First-principles data

Crystal; Space group; Theory; Result
cubic CaLaAgGa; F4̄3m; DFT-r2SCAN; "occupation n_5d per La atom 2.4; centroid of the occupied La 5d PDOS (EF = 0) -1.76 eV; occupation n_4f per La atom 0.1; centroid of the occupied La 4f PDOS (EF = 0) -1.20 eV; occupation n_4d per Ag atom 9.8; centroid of the occupied Ag 4d PDOS (EF = 0) -4.86 eV"
AgGeNbO5; C2/c; DFT-r2SCAN; "occupation n_4d per Ag atom 9.9; barycentre of the filled part of the Ag 4d band referenced to the valence band edge Ev -1.14 eV; occupation n_4s per Ge atom 0.5; barycentre of the filled part of the Ge 4s band referenced to the valence band edge Ev -8.19 eV; occupation n_4p per Ge atom 0.9; barycentre of the filled part of the Ge 4p band referenced to the valence band edge Ev -5.15 eV"
monoclinic Sc₆CP₂; P2₁/c; DFT-r2SCAN; "occupation n_3d per Sc atom 1.9; centroid of the occupied Sc 3d PDOS (EF = 0) -1.92 eV; occupation n_2p per C atom 3.5; centroid of the occupied C 2p PDOS (EF = 0) -2.69 eV; occupation n_3p per P atom 4.1; centroid of the occupied P 3p PDOS (EF = 0) -3.79 eV"
orthorhombic Ba₃Ga₂Sn₂; Immm; DFT-r2SCAN; "occupation n_5s per Sn atom 1.5; centroid of the occupied Sn 5s PDOS (EF = 0) -7.08 eV; occupation n_5p per Sn atom 3.6; centroid of the occupied Sn 5p PDOS (EF = 0) -1.71 eV"
cubic CaScCo₄; F4̄3m; DFT-r2SCAN; "occupation n_3d per Sc atom 2.0; centroid of the occupied Sc 3d PDOS (EF = 0) -2.04 eV; occupation n_3d per Co atom 7.8; centroid of the occupied Co 3d PDOS (EF = 0) -2.52 eV"
RbNaSnO3; C2/c; DFT-r2SCAN; "occupation n_4p per Rb atom 6.0; barycentre of the filled part of the Rb 4p band referenced to the valence band edge Ev -9.27 eV; occupation n_5s per Sn atom 0.7; barycentre of the filled part of the Sn 5s band referenced to the valence band edge Ev -5.68 eV; occupation n_5p per Sn atom 1.0; barycentre of the filled part of the Sn 5p band referenced to the valence band edge Ev -2.99 eV"
monoclinic AgFeMo₂O₈; C2/c; r2SCAN+U; "occupation n_4d per Ag atom 9.9; barycentre of the filled part of the Ag 4d band referenced to the valence band edge Ev -1.07 eV; occupation n_3d per Fe atom 5.6; barycentre of the filled part of the Fe 3d band referenced to the valence band edge Ev -6.42 eV; occupation n_4d per Mo atom 3.4; barycentre of the filled part of the Mo 4d band referenced to the valence band edge Ev -4.64 eV"
Bi3InS6; Cmc21; r2SCAN+rVV10; "occupation n_3p per S atom 4.7; barycentre of the filled part of the S 3p band referenced to the valence band edge Ev -2.00 eV"